Computed values

Formula; Symmetry; Functional; Result
thallium mercury plutonium chloride TlHgPuCl6; P-31c; r2SCAN+U; "absolute difference between majority- and minority-spin VBM energies 0.88 eV; E_CBM(opposite spin) − E_CBM 0.11 eV"
barium iron neptunium oxide Ba3Fe2NpO9; P-3m1; r2SCAN+U; formation energy from the elements -2.8 eV atom⁻¹
silver manganese telluride Ag4MnTe4; I-42m; r2SCAN+rVV10; "mean Ag Bader volume 23.7 Å³; mean Mn Bader volume 14.7 Å³; mean Te Bader volume 36.4 Å³"
Ni1 O6 Po1 Sr2; C2/m; r2SCAN+U; "hull distance 0.0 meV atom⁻¹; ρ_calc 6.78 g cm⁻³; spin-orbit-corrected formation energy per atom -1.919 eV atom⁻¹"
F1 P1 Ru1 Sr1; P4/nmm; r²SCAN; "mean Sr Bader volume 17.0 Å³; mean Ru Bader volume 17.4 Å³; mean P Bader volume 21.4 Å³; mean F Bader volume 14.2 Å³"
Mn4FeRh5; P4/mmm; r²SCAN; "unscreened intraband plasma energy 4.78 eV; minimum Drude plasma frequency over polarization directions 4.44 eV; lowest plasmon energy 8.91 eV; negative of the ratio of the real to the imaginary part of the permittivity at 633 nm 0.06; total solar absorptance of an opaque surface 40 %; visible light transmittance of a 10 nm film 21 %"
BiO2; C2/c; r²SCAN; "elastic tensor component C44 69.1 GPa; elastic tensor component C55 58.5 GPa; elastic tensor component C66 37.2 GPa; elastic tensor component C15 -27.2 GPa; elastic tensor component C25 -1.4 GPa; elastic tensor component C35 -42.8 GPa"
Ba-Pd-Sn compound BaPd2Sn; Pmmn; r²SCAN; formation energy from the elements -0.8 eV atom⁻¹
Au4Zn3; I4/mmm; r²SCAN; maximum ρλ over the transport axes 12.0 ×10⁻¹⁶ Ω m²
Fe-Pt compound FePt5; C2/m; r²SCAN; calculated band gap including spin-orbit coupling 0.00 eV
Pr-Ni-In compound Pr11Ni4In9; Cmmm; r²SCAN; cell volume per atom 26 Å³ per atom
Cs2 Mg1 S4 Si1; Fddd; r2SCAN+rVV10; electron band mass 0.36 mₑ
Sc-Pd-Zn compound Sc4Pd2Zn; R-3m; r²SCAN; "interband contribution to ε2 at 3 eV 7.8; interband contribution to ε2 at 5 eV 6.2"
Ca3 Ga3 Nb1 O14 Si2; P321; r2SCAN shifted to the HSE06 gap; "real part of the refractive index at 589 nm with the electric field perpendicular to c 1.81; refractive index along the c axis at 589 nm 1.87"
C9H6Br3N; P-1; r2SCAN+rVV10; "⟨q_Bader⟩(C) 0.13 e; ⟨q_Bader⟩(H) 0.08 e; ⟨q_Bader⟩(N) -1.34 e; ⟨q_Bader⟩(Br) -0.08 e"
vanadium iron ruthenium germanide VFeRuGe; F-43m; r²SCAN; D(EF) 0.37 per eV per atom
magnesium vanadium tungsten oxide Mg2VWO6; P21/c; r2SCAN+U; elastic tensor component C46 1.3 GPa
V-Pd-Sn compound VPd6Sn; P4/mmm; r²SCAN; "bare plasma frequency ωpl 2.69 eV; rms Fermi velocity ⟨v_F²⟩^(1/2) 3.31 ×10⁵ m/s; ρλ 25.4 ×10⁻¹⁶ Ω m²; smallest principal plasma frequency 2.07 eV; highest plasma frequency ωp in any direction 2.94 eV; product of bulk resistivity and mean free path (ρ0λ) along the optimal axis 22.1 ×10⁻¹⁶ Ω m²"
Cl3 O12 Y1; P63/m; r²SCAN; "⟨q_Bader⟩(Y) 2.44 e; ⟨q_Bader⟩(Cl) 3.50 e; ⟨q_Bader⟩(O) -1.08 e"
francium nickel oxide Fr2NiO2; I4/mmm; r2SCAN+U+rVV10; largest sphere-integrated spin magnetic moment 1.34 μB
C22H12N6NiS4; P-1; r2SCAN+rVV10; "nickel electric field gradient (Vzz) -10.1 ×10²¹ V/m²; asymmetry parameter of the electric field gradient at Ni 0.87; size of the Ni NMR quadrupolar coupling CQ 39.5 MHz; maximum nickel nuclear quadrupole resonance (NQR) frequency 22.1 MHz"
rhodium palladium indium carbide Rh4Pd2In2C; P4/mmm; r²SCAN; "bare plasma frequency ωpl 3.50 eV; rms Fermi velocity ⟨v_F²⟩^(1/2) 2.94 ×10⁵ m/s; ρλ 12.7 ×10⁻¹⁶ Ω m²; smallest principal plasma frequency 3.43 eV; highest plasma frequency ωp in any direction 3.53 eV; product of bulk resistivity and mean free path (ρ0λ) along the optimal axis 12.4 ×10⁻¹⁶ Ω m²"
Br2 H2 S1 Zn1; Cmc21; r2SCAN+rVV10; ΔE(VB1–VB2) 0.10 eV
Ni-Cu-Zn compound Ni3CuZn2; P4/mmm; r²SCAN; "nearest-neighbour Ni–Cu distance 2.43 Å; nearest-neighbour Ni–Zn distance 2.44 Å"